Calculated properties

Q: What does DFT (PBEsol) give for AlB3N2P2 (space group Pmm2) (remark: doubtful)?
A: The electronic DOS in a window of about ±0.2 eV centered on the Fermi energy is 0.107 states/eV per atom.

Q: What does DFT (PBE) give for LiIn2Sn (space group Fm-3m)?
A: The electronic DOS in a window of about ±0.2 eV centered on the Fermi energy is 0.645 states/eV per atom.

Q: What does DFT (PBEsol) give for ordered NiSi0.5Ge0.5 (space group Pmc21) (uniaxial ε_[010] = -2.25%, ε⊥ = 0)?
A: The electronic DOS in a window of about ±0.2 eV centered on the Fermi energy is 0.282 states/eV per atom.

Q: What does DFT-LDA give for Mn5PtNi4 (space group P4/mmm)?
A: The electronic DOS in a window of about ±0.2 eV centered on the Fermi energy is 0.891 states/eV per atom, the spin polarisation in the vicinity of the Fermi level is -33.03 % and the maximum spin magnetic moment on a single atom is 3.431 Bohr magnetons.